First-principles data

Task: estimate the PBEsol result for the (101̄0) surface plane of wurtzite MgO (8.6 Å film).
Answer: surface formation energy 1.40 J/m2
As measured, MgO (phase not stated) has a surface energy of 1.2 J/m² (single crystal, 77 K, approximate mean effective surface energy to initiate cleavage, pre-cracked and tested at -196 C, double-cantilever beam cleavage).

Task: estimate the PBE result for a (11-20) film of NbN (about 9 Å thick).
Answer: vacuum work function 4.05 eV

Task: estimate the PBEsol result for a neutral interstitial nitrogen atom (Nᵢ) in PdAl₂ (space group Fm3̄m, #225) (48-atom cell) (remark: doubtful).
Answer: DOS within ~0.4 eV of E_F 0.334 states/eV per atom

Task: estimate the r²SCAN result for the (110) surface plane of B2 CoFe (12.1 Å film) (remark: doubtful: it includes the strain energy of another functional's geometry).
Answer: surface formation energy 2.64 J/m2

Q: What does PBEsol give for CsSrI3 (space group P1)?
A: The CBM effective mass is 0.33 m0.

Task: estimate the SCAN result for Ta₂Hf₂CN₃ (space group P6̄m2, #187).
Answer: DOS within ~0.4 eV of E_F 0.294 states/eV per atom

Q: What does PBEsol give for oxygen on the fluorine site (OF) in PbFCl (space group Pmmn, #59) (under -2% of biaxial strain in the (100) plane, 1 in 8)?
A: The lattice parameter a is 3.987 Å, the cell length b is 4.139 Å, the unit-cell parameter c is 7.050 Å, the average bond length at the dopant site (4 nearest neighbors) is 2.393 Å and the atomic volume change ΔΩ/Ω_0 is -0.426 %.

Q: What does RPBE give for phosphorus on the sulfur site (PS) in Cd₂TeS (space group P4̄m2, #115) (1 in 8)?
A: The calculated largest E_g near the Fermi energy is 0.616 eV and the calculated highest occupied to lowest unoccupied eigenvalue gap is 0.000 eV.

Task: estimate the PBEsol result for Mg₃Cd₂BeZn₂S₈ (space group Cmm2, #35).
Answer: mixing energy relative to Mg₃Cd₂Zn₃S₈ and Mg₃Cd₂Be₃S₈ in the Cmm2 structure -5.629 meV/atom

Task: estimate the PBEsol result for the (110) surface plane of MgHf₂N₃I (space group P4/mmm, #123) (11.2 Å film) (remark: doubtful: it includes the strain energy of another functional's geometry).
Answer: surface formation energy 0.83 J/m2

Q: What does PBEsol give for the (010) surface plane of Al₅P₂As₂Sb (space group Imm2, #44) (6.0 Å film)?
A: The surface formation energy is 0.85 J/m2.

Q: What does LDA give for a (100) film of Li2VO2F (about 9 Å thick (on the ordered crystal's own axes), with Mn for the outermost V)?
A: The vacuum work function is 4.36 eV.

Task: estimate the PBE result for the (110) surface plane of MgEu (space group Pm3̄m, #221) (11.3 Å film).
Answer: net magnetization 3.64 μB per atom

Task: estimate the PW91 result for the (110) surface plane of strontiofluorite (SrF₂) (10.4 Å film).
Answer: calculated minimum direct energy gap 5.374 eV

Q: What does SevenNet-0 (machine-learned potential) give for the (001) surface plane of MgSnO₃ (space group C2/m, #12) (18.1 Å film)?
A: The surface formation energy is 0.82 J/m2.

Task: estimate the AM05 result for molybdenum on the tungsten site (MoW) in D019 WCo₃ (1 in 6) (remark: doubtful: the smearing may have much effect on the result).
Answer: net spin magnetic moment per cell 0.015 μ_B and largest single-site spin moment (m_max) 0.001 μ_B